Simulation summary

We ran WC on Pt<sub>4</sub>Zn<sub>3</sub>Al (I4/mmm) and found that its ΔH<sub>f</sub> is -0.79 eV per atom.

When TaMoCo<sub>2</sub> (Cmmm) is calculated with DFT-PBEsol, the ΔH<sub>f</sub> is -0.06 eV per atom.

We ran r2SCAN+D3(BJ)+SOC on Zn<sub>2</sub>Sn<sub>2</sub>AsSb<sub>3</sub> (C2) and found that its ΔH<sub>f</sub> is -0.11 eV per atom.

We ran DFT-PBEsol on MgZn<sub>3</sub>SeTe<sub>3</sub> (Pmm2) and found that its ΔH<sub>f</sub> is -0.58 eV per atom.

We ran DFT-HSE06 on Ti<sub>4</sub>AlAsN<sub>2</sub> (P-6m2) and found that its ΔH<sub>f</sub> is -1.31 eV per atom.

When K<sub>4</sub>Ba<sub>4</sub>AsP<sub>3</sub> (P-43m) is calculated with DFT-r2SCAN, the ΔH<sub>f</sub> is -0.90 eV per atom.

When NiPt<sub>5</sub>Co<sub>2</sub> (I4/mmm) is calculated with DFT-r2SCAN, the ΔH<sub>f</sub> is -0.14 eV per atom.

We ran r2SCAN+SOC on W2TaVC2 (Cm) and found that its ΔH<sub>f</sub> is -0.25 eV per atom.

We ran DFT-HSE06 on PtNiGeSi (Pmm2) and found that its ΔH<sub>f</sub> is -0.42 eV per atom.

When Li2AgAsS4 (I-42m) is calculated with optPBE-vdW, the ΔH<sub>f</sub> is -0.70 eV per atom.

We ran RPA@r2SCAN on SrPH (R3m) and found that its ΔH<sub>f</sub> is -0.87 eV per atom.

When NiPdIn<sub>4</sub> (P4/mmm) is calculated with DFT-HSE06 (remark: doubtful: it includes the strain energy of another functional's geometry), the ΔH<sub>f</sub> is -0.37 eV per atom.